DFT results

With r²SCAN+rVV10, we obtain for a C atom (in C2H3O2; bonded to 2 O and C) of reacted acetic acid (split into C2H3O2 (on Y) and H (on O)) on fluorinated bixbyite Y2O3(111), with 3.1 bridging F per nm² (coverage 0.52 per nm²) (remark: other products may be lower) a shortest bond length C-O of 1.25 Å, a longest bond length C-O of 1.29 Å, a bond length C-C of 1.50 Å and a height above the adsorbate-free surface's top heavy atom of 1.1 Å.